ordered Li0.5Na0.5NbO3 [Pmm2] | HISS | calculated lowest direct bandgap 4.090 eV
ordered Al0.25Sc0.25In0.5N [I4/mmm], under 8 GPa pressure | HSE | calculated lowest direct bandgap 3.223 eV
LaBi2O4Br [P4/mmm], uniaxially strained by +1.6% along [100], zero transverse strain | DD-r2SCANH | calculated lowest direct bandgap 3.330 eV
MgCu2SiSe4 [I-42m] | HISS | calculated lowest direct bandgap 2.617 eV | reciprocal of the direction-averaged inverse hole effective mass 0.460 m_e
InAl2P2As [P3m1] | HSE | calculated lowest direct bandgap 2.518 eV | reciprocal of the direction-averaged inverse hole effective mass 0.282 m_e
ZrRuCoAl [F-43m] | HSE | calculated lowest direct bandgap 0.631 eV | Voigt–Reuss–Hill shear modulus 125.9 GPa | E_VRH 312.0 GPa | C11 369.6 GPa | C12 113.9 GPa | C44 124.6 GPa
In2SSe2 [Imm2] | HSE | calculated lowest direct bandgap 1.809 eV
PtGeS [Pca21] | SCAN | calculated lowest direct bandgap 1.600 eV
Ca2AuP [Fm-3m], using the Ba2AuP cell parameters | HSE | calculated lowest direct bandgap 0.374 eV
ordered Mg1.5Zn0.5SiO4 [R-3m] | DD-RSH-CAM+SOC | calculated lowest direct bandgap 8.125 eV
CdZn2Te3 [Cc], under biaxial strain of +1.5% in the (001) plane | LDA | calculated lowest direct bandgap 0.592 eV
YScInN3 [Imm2], under biaxial strain of -1.5% in the (001) plane | RS-DDH | calculated lowest direct bandgap 2.279 eV